DFT results

* tetragonal ordered MgSe0.2S0.8 (I4/mmm, #139), (0 0 1) surface plane, MgS-terminated, with MgS, MgS and MgS beneath, from the bulk band edges: DFT (r2SCAN) IP 5.42 eV
* trigonal C1 Si1 (P3m1, #156), (11-20) surface plane, C1 Si1-terminated, with C1 Si1 beneath, from the bulk band edges: hybrid DFT (HSE06) IP 6.45 eV [lab value: C1 Si1 (phase not stated): ionisation energy = 6.46 eV (p-type; sum of electron affinity and band gap)]
* LaNiBi (F-43m), (100) surface, ending in half a plane of Ni over LaBi, from the bulk band edges: DFT (r2SCAN) IP 3.63 eV
* hexagonal Se2 W1 (P6_3mc, #186), (0001) surface plane, Se-terminated, with W, Se and Se beneath, from the bulk band edges: hybrid DFT (HSE06) IP 5.26 eV [lab value: Se2 W1 (P63/mmc): ionisation energy = 5.3 eV ((0001) face, photoemission)]
* rhombohedral O6 Rh1 Sr4 (R-3c, #167), (02-21) surface plane, terminated by O (out of Sr2O2), with Sr2Rh beneath, from the bulk band edges: hybrid DFT (HSE06) IP 4.29 eV
* PbFCl-type NdSeF, (1 0 1) surface plane, Se-terminated, with F beneath, from the bulk band edges: hybrid DFT (HSE06) (remark: 4f levels left out) IP 6.16 eV
* rhombohedral O2 Rb1 Y1 (R-3m, #166), (10-14) surface plane, O-terminated, with RbY beneath, from the bulk band edges: hybrid DFT (HSE06) IP 4.63 eV
* Sr3Lu2O6 (I4/mmm), (101) surface, ending in O over Lu, from the bulk band edges: DFT (r2SCAN) IP 4.15 eV
* monoclinic Ag1 Al4 In1 Te8 (C2, #5), (0 0 1) surface plane, terminated by a half layer of Te, with Te and AgAl beneath, from the bulk band edges: r2SCAN+rVV10 IP 5.83 eV
* tetragonal O4 Ti1 Zn2 (P4_322, #95), (0 0 1) surface plane, terminated by a half layer of Zn, with O beneath, from the bulk band edges: hybrid DFT (HSE06) IP 7.24 eV
* monoclinic Ba1 Ca1 S4 Si1 (P2_1/m, #11), (1 0 -1) surface plane, Ca-terminated, with 3 S beneath, from the bulk band edges: r2SCAN+rVV10 IP 4.83 eV
* tetragonal Al2 Ni1 O4 (P4_122, #91), (0 0 1) surface plane, terminated by a half layer of Al, with NiAlO4 beneath, from the bulk band edges: r2SCAN+U IP 6.35 eV
* monoclinic ordered PbZr0.5Ti0.5O3 (Cm, #8), (0 1 0) surface plane, terminated by a half layer of O, with Pb2ZrTiO2 beneath, from the bulk band edges: hybrid DFT (HSE06) IP 6.82 eV
* Be2PN3 (Cmc21), (010) surface, ending in Be2PN3 over Be2PN3, from the bulk band edges: hybrid DFT (HSE06) IP 7.39 eV
* CuCdF4 (I4/mcm), (101) surface, ending in F over Cd, from the bulk band edges: hybrid DFT (HSE06) IP 8.84 eV
* delafossite LaCuO2, (02-21) surface plane, terminated by a half layer of La, with O beneath, from the bulk band edges: DFT (r2SCAN) IP 3.46 eV
* triclinic Ca2 Co3 O8 (P-1, #2), (0 1 -1) surface plane, O-terminated, with O and CaCo beneath, from the bulk band edges: r2SCAN+U IP 5.68 eV
* tetragonal ordered Mg0.5Cd0.5SiP2 (I-4, #82), (0 0 1) surface plane, terminated by a half layer of P, with MgSi beneath, from the bulk band edges: DFT (r2SCAN) IP 5.96 eV
* monoclinic Gd2 O7 Si2 (P2_1/c, #14), (1 0 -1) surface plane, O-terminated, with O, O and O beneath, from the bulk band edges: hybrid DFT (HSE06) IP 8.49 eV
* cubic As1 Au1 Ba1 Sr1 (F-43m, #216), (3 3 1) surface plane, terminated by a half layer of Au, with Sr beneath, from the bulk band edges: r2SCAN+rVV10 IP 3.35 eV
* tetragonal Ag1 Ga1 Mg2 Te4 (I-42m, #121), (0 0 1) surface plane, terminated by a half layer of Mg, with 2 Te beneath, from the bulk band edges: r2SCAN+rVV10 IP 6.35 eV
* hexagonal O9 Sr4 Ta2 (P6_3/m, #176), (10-10) surface plane, terminated by 2 Sr (out of Sr2Ta2), with 2 O, O, O, 2 Ta (out of Sr2Ta2) and 2 O beneath, from the bulk band edges: DFT (r2SCAN) IP 4.29 eV
* monoclinic Mn1 O6 Sr2 W1 (P2_1/c, #14), (0 0 1) surface plane, terminated by 2 O, with MnW beneath, from the bulk band edges: r2SCAN+U IP 5.20 eV
* tetragonal Ge1 O8 Zr3 (I-42m, #121), (0 0 1) surface plane, terminated by 2 O, with 2 Zr beneath, from the bulk band edges: hybrid DFT (HSE06) IP 8.78 eV